DFT results

DD-r2SCAN predicts that C_Si-F_C in 4H-silicon carbide (hexagonal Si site plus cubic (k) C site, M(q = 0) = 1 μ_B, M(q = -1) = 0 μ_B) (remark: such values missed their lab check) has a spectral width of the emission at T = 0 K (h⁺ capture, initial q = -1) of 0.60 eV.
HISS predicts that Si on Hf's site next to W on Hf's site in monoclinic HfO2 [P21/c] (net spin 1 μB at charge +1 and 2 μB at charge 0, in a metastable form at charge 0) (remark: such values missed their lab check) has an emission FWHM at 0 K for electron capture in charge state +1 of 0.59 eV.